Simulation summary

Q: What does r²SCAN+rVV10 give for ZnCuCa₂ [#194]?
A: The formation energy from the elements is -0.1 eV atom⁻¹.